RbNd2CuS4 in Cmcm; r2SCAN meta-GGA; density: 4.64 g/cm³; energy above competing phases: -23 meV/atom
rhombohedral NaSb(BO3)2 in #148; r2SCAN meta-GGA; density: 4.07 g/cm³; energy above competing phases: -26 meV/atom